formula	space group	case	method	energy of formation [eV per atom]
NbSSe	P-6m2	P-6m2 order with 35% unlike pairs	PBE+D3(BJ)	-1.0